First-principles data

r²SCAN gives Cu₂Ga₂Se₃S (space group C2) a density ρ of 5.30 g/cm3, an E_hull (compound itself excluded from the hull) of 4 meV per atom and an atomization energy per atom of 3.61 eV per atom.

optB86b-vdW gives Pt₂S₃ (space group R3̄m) a density ρ of 9.02 g/cm3, an E_hull (compound itself excluded from the hull) of 48 meV per atom and a density of states at the Fermi level of 0.23 per eV per atom.

r²SCAN predicts that ScAsTe (space group P4/nmm) has a density ρ of 6.12 g/cm3, an E_hull (compound itself excluded from the hull) of 73 meV per atom, an atomization energy per atom of 4.14 eV per atom and a density of states at the Fermi level of 0.32 per eV per atom.

As measured, K2Sn2S5 (C2/c) has a density of 3.33 g/cm³ (monoclinic, X-ray). r2SCAN+rVV10 gives K₂Sn₂S₅ (space group C2/c) a density ρ of 3.37 g/cm3, an E_hull (compound itself excluded from the hull) of -25 meV per atom and an atomization energy per atom of 3.60 eV per atom.

r²SCAN gives ZrTaSb (space group Pnma) a density ρ of 10.47 g/cm3, an E_hull (compound itself excluded from the hull) of 56 meV per atom, an atomization energy per atom of 5.87 eV per atom and a density of states at the Fermi level of 0.44 per eV per atom.

r2SCAN+rVV10 predicts that HgSO₄·H₂O (space group Pna2₁) has a density ρ of 5.56 g/cm3, an E_hull (compound itself excluded from the hull) of -4 meV per atom and an atomization energy per atom of 3.68 eV per atom.

r²SCAN gives D03 TaW₃ a density ρ of 18.65 g/cm3, an E_hull (compound itself excluded from the hull) of 6 meV per atom, an atomization energy per atom of 8.06 eV per atom and a density of states at the Fermi level of 0.40 per eV per atom.

Measurements on Ca3Ti2O7 (Cmc21) find a density of 3.75 g/cm³ (annealed at 1200 C). r²SCAN gives Ca3Ti2O7 (space group Cmc21) a density ρ of 3.82 g/cm3, an E_hull (compound itself excluded from the hull) of 11 meV per atom and an atomization energy per atom of 6.35 eV per atom.